Q: What does HISS give for nitrogen substituting for oxygen near the interface of amorphous HfO<sub>2</sub> on amorphous InGa<sub>3</sub>Zn<sub>2</sub>O<sub>8</sub> (1.9 Å deep in the a-HfO<sub>2</sub> layer measured from interface 1, bonded to 3 Hf and 1 Zn) (remark: one site in one model; one charge is only metastable; includes a wider rearrangement of the stack; the same calculation in HSE06 missed its lab check)?
A: The E<sub>t</sub> − E<sub>v</sub> (+1/0), a-InGa<sub>3</sub>Zn<sub>2</sub>O<sub>8</sub> is 3.82 eV.

Q: What does DFT-PBEsol give for Al diffusion along the coincidence interface of Cu(111) with Al-terminated α-Al2O3(0001) (lattices matched 13:4 by surface cells, in-plane rotation 13.9°, Al<sub>2</sub>O<sub>3</sub> lattice strained to fit by -4.2% and -4.2%) (remark: the same calculation in r2SCAN missed its lab check; an idealized interface; the cell's two interfaces act on each other across the thin layer)?
A: The substitutional aluminum energy relative to the most stable aluminum state there is 0.09 eV and the ΔE of the Al interstitial or interstitialcy vs. the most stable Al configuration there is 0.90 eV.

Task: estimate the transition-state theory on HSE06-D3(BJ)//r²SCAN+rVV10 with a ωB97M-V cluster correction result for the reaction GeCl3* + H* → GeCl2* + HCl(g) (elimination from an adsorbed fragment; the group's Cl leaves with the other site's H) at two bonded surface atoms (Si-GeCl3 and Si-H) on otherwise H-terminated Si(110) (1.25 nm² surface cell) (remark: not checked against measurements; the saddle may be that of another motion).
Answer: log₁₀(k/s⁻¹) for barrier crossing at 400 °C -5.0, log₁₀(k/s⁻¹) for barrier crossing at 600 °C -0.5, log₁₀(k/s⁻¹) for barrier crossing at 800 °C 2.3 and log₁₀(k/s⁻¹) for barrier crossing at 1000 °C 4.2

Task: estimate the DFT (r2SCAN) result for Zn on Ta's site in rock-salt TaC (space group Fm-3m) (remark: not checked against measurements).
Answer: diagonal component of the isotropic elastic dipole tensor, P<sub>11</sub> = P<sub>22</sub> = P<sub>33</sub> (positive for lattice expansion) -0.7 eV

Task: estimate the DFT (r2SCAN) result for an H-decorated V_Si near the Si<sub>3</sub>N<sub>4</sub>/Si(001) interface (3.8 Å from interface 1 on the Si side) (remark: one site in one model; the passivant doesn't stay bonded at the defect; includes a wider rearrangement of the stack; not checked against measurements).
Answer: binding energy of H relative to a free H atom (positive if bound), charge state +1 before and after binding 3.06 eV

Task: estimate the ωB97M-V/SMD//B3LYP-D4 result for the first transition state in the aqueous cleavage of the Si-O bond of Si(CH3)2-O in the ring Si(CH3)2O(SiH2O)2 (a cluster model of a low-k organosilicate) by HF2⁻ (3 further explicit waters, etchant at 1 mol/L, associative path; at this point: Si-F forms).
Answer: Wiberg bond index (WBI) for the Si-O bond to the departing group 0.56, partial charge on the central Si from IAO population analysis 1.68 e, leaving-oxygen IAO charge -0.98 e and WBI of the forming Si–F bond 0.14

Q: What does DFT (r2SCAN) give for interstitial H near the interface of pseudomorphic Ge on Si(001) (0.0 Å into the Si from interface 1, bonded to 1 Ge + 1 Si at charge +1, bonded to 1 Si at charge -1) (remark: one site in one model; shallow levels aren't counted)?
A: The charge state of lowest formation energy over the whole Ge band gap is -1 e.

Q: What does hybrid DFT (HSE06) give for Li<sub>i</sub>–C<sub>Si</sub> in alpha-quartz silicon(IV) oxide (charge 0, spin 1/2, about C1 symmetry, nucleus: Si with 4 O at 1.60 to 1.66 Å, 2.69 Å from the atom with the most spin) (remark: the isotropic part lacks core polarization)?
A: The ²⁹Si a<sub>iso</sub> is -13.5 MHz and the axial spin-dipolar term b of the ²⁹Si A-tensor (A∥ = a<sub>iso</sub> + 2b) is -1.69 MHz.

Task: estimate the LAK on r²SCAN geometries result for an O atom (bonded to 3 In and 1 Ga at 1.90 to 2.38 Å) in amorphous In-Ga oxide (In:Ga = 1:1) (defect-free, quenched sample 8) (remark: such values missed their lab check; a learned potential made the glass).
Answer: ¹⁷O quadrupole coupling C_Q (eQV_zz/h) -3.71 MHz

Task: estimate the RPBE//rev-vdW-DF2 result for NH<sub>2</sub>NH on Ir(211) in the presence of preadsorbed Cp (1.6 × 10¹⁴ cm⁻²) (1.82 nm² surface supercell) (remark: the same calculation in rev-vdW-DF2 missed its lab check on clean surfaces).
Answer: E<sub>f</sub> (vs. NH<sub>3</sub>(g), H<sub>2</sub>(g)) 1.19 eV

Q: What does rev-vdW-DF2//r²SCAN+rVV10 give for the reaction N-H* + Si2Cl6 → N-Si(SiCl3)Cl2* + HCl (first ligand exchange; SiCl3 = trichlorosilyl) on TiN(111), with a full layer of NH in the places of the next N (0.93 nm² cell) (remark: r2SCAN+rVV10 missed its lab check on barriers; a lower path may exist)?
A: The activation energy from the adsorbed state is 1.31 eV, the E<sub>TS</sub> relative to separated reactants is 0.86 eV, the reverse barrier height with respect to an intermediate is 0.89 eV and the overall barrier height, largest energy difference between any state and a later, higher one, counting desorption is 1.31 eV.

Q: What does HSE06 ΔSCF on r²SCAN+rVV10 geometries give for a C atom (in C6H18N3Ti; bonded to 3 H and N; one of 6 alike) of the adsorbed product of the step O-H* + Ti(NMe2)4 → O-Ti(NMe2)3* + HNMe2 on hydroxylated (0001) slab of hexagonal La<sub>2</sub>O<sub>3</sub> (OH coverage: 10.0 nm⁻²) (coverage = 0.83/nm2) (remark: its lab check passed, but had no case like this; one of several forms of this termination; the surface is metastable, as it has a lower form; the product may have lower forms; a little less sure, as it converged slowly)?
A: The C 1s binding energy (referenced to the vacuum level of the adsorbate-free surface, calibrated to one measured line) is 289.33 eV.